amorphous InGaZnO4, Ga atom (bonded to 4 O; 3.01 Å from the defect) at an O vacancy holding two H (charge +2; as one H on metal and a hydroxyl; the missing O was bonded to 3 In and 1 Zn; nearest metals Zn at 1.7 Å, In at 2.2 Å, In at 2.3 Å, In at 2.5 Å and Zn at 3.0 Å) / LAK on r2SCAN geometries (remark: such values missed their lab check; a learned potential made the glass) / quadrupole coupling C_Q of ⁷¹Ga 8.7 MHz